Calculated properties

A15 V3Au [Pm-3n] (uniaxial strain ∥ [001]: +1%, transverse dimensions constant) was studied in HSE06, where its theoretical band gap equals 0.0 eV. Experimentally, unstrained V3Au (A15, Pm-3n) has a band gap of 0 eV (a metal, no gap). Within r2SCAN, Mg3Cd2ZnTe6 [P-4m2] (+0.5% [001] uniaxial strain) is found to have a volume of 33 Å³/atom. Within HSE06, Zn5CdSnO8 [Immm] is found to have a formation energy of -1.4 eV/atom. Within PBEsol, alpha-Ta2C ((10-10) biaxial strain, ε = -1.5%) (remark: doubtful) is found to have a mean Fermi velocity of 4.004 10⁵ m/s. Within PBEsol, K2LiMnH6 [P-3m1] is found to have a lowest optical phonon at the zone centre (negative if imaginary) of 86.55 cm⁻¹. Fe3Co3Pd2 [Fmmm] was studied in EAM (force field), where its bulk modulus equals 162 GPa. LaYAl2O6 [Pmma] (33% unlike-species pairs, Pmma ordering) was studied in HSE06 (remark: doubtful: it includes the strain energy of another functional's geometry), where its energy relative to the Imm2 order equals 0.838 meV/atom. Within r²SCAN+rVV10, Zr2AuNiCu2In2 [P-4m2] is found to have a volume of 17 Å³/atom. Within PBEsol, Mn2Pd4InPb [R-3m] is found to have a theoretical band gap of 0.0 eV. Within PBEsol, ScSH [P-6m2] is found to have a volume of 12 Å³/atom. Within AM05, SrGeN2O8 [C2/m] (remark: doubtful: it includes the strain energy of another functional's geometry) is found to have a formation energy of -0.8 eV/atom. ordered In0.875Ga0.125P0.625Sb0.375 [R3m] (+1.5% (0001) biaxial strain, out-of-plane dimension fixed) was studied in HSE06, where its energy relative to the unstrained cell equals 5.412 meV/atom and its mean in-plane stress, positive in tension equals 1.974 GPa.